{"compound": "HfCp(NMe2)3 adsorbed on hydroxylated monoclinic ZrO2(-111), with 4.5 bridging OH per nm²", "system": "coverage 0.75 per nm², intact", "method": "r2SCAN+rVV10", "remark": "at best metastable, as a reacted form is lower in r2SCAN+rVV10", "shortest bond from adsorbate N to surface Zr [Å]": 2.60, "shortest bond from adsorbate Hf to surface O [Å]": 2.33, "largest Hf-N bond length change upon adsorption [Å]": 0.250, "largest Hf-C bond length change upon adsorption [Å]": 0.059, "largest C-N bond length change upon adsorption [Å]": 0.027}